Task: estimate the LDA result for Cu2CdGeTe4 (space group I-42m) (+1.5% shear strain between [110] and [001]).
Answer: theoretical energy band gap 0.00 eV